Computed values

Compound; Space group; System; Theory; Result
ZnCdS2; P3m1; +2% uniaxial deformation along [0001], cell otherwise fixed; Stillinger-Weber (force field); "E_strain 3.317 meV/atom; uniaxial stress σ (positive in tension) 2.265 GPa"
NiCs2O2; I4/mmm; -1.6% equibiaxial strain in (001); SevenNet-l3i5+D3(BJ) (machine-learned potential); "E_strain 1.768 meV/atom; average in-plane normal stress (+ tensile, − compressive) -0.681 GPa"
Ga4P3As; P-4m2; -2.4% biaxial strain in the (001) plane, other dimensions held; GFN1-xTB (tight binding); "E_strain 12.59 meV/atom; average in-plane normal stress (+ tensile, − compressive) -3.767 GPa"
Ni2Co3Fe5; Cmmm; -1% equibiaxial strain in (001); EAM (force field); "E_strain 0.669 meV/atom; average in-plane normal stress (+ tensile, − compressive) -1.106 GPa"